La3Pt2Ga4 (space group C2/m)
functional: r2SCAN
L*: 77
CIELAB a*: 3
colour coordinate b*: 4
CIELAB chroma C*: 5

C₁₄H₁₈Br₂N₂S₂ (space group P1̄, triclinic)
functional: r2SCAN+rVV10
m*_h (4° off [11̄0]): 1.5 m0
m*_h (24° off [110]): 10 m0
hole mass 8° off the ab-plane normal: 34 m0